crystal & space group & case & theory & remark & result & experiment \\
\hline
LiI & Fm-3m & on the r2SCAN+rVV10 structure & RPA & - & bulk modulus 22 GPa & bulk modulus 16.8 GPa (isothermal, static compression) \\
alpha-copper(I) azide & - & lattice parameters and atomic positions from r2SCAN+rVV10 & r2SCAN & of the electrons alone, at long wavelengths & refractive index n 2.60; birefringence δ 0.988 & - \\
rock-salt EuSe & Fm-3m & - & r2SCAN+rVV10 & the same as its TO mode, since it is a metal in this method & longitudinal-optical (LO) phonon frequency at the Brillouin zone center 141 cm-1 & zone-centre LO phonon 189 cm⁻¹ (cubic, 2 K, IR measurement) \\
Ta4AlC3 MAX phase & - & - & rev-vdW-DF2 & without LO-TO splitting & ω_max(Γ) 679 cm-1 & highest zone-centre phonon 685 cm⁻¹ (α, highest Raman-active mode, E1g, Raman spectroscopy) \\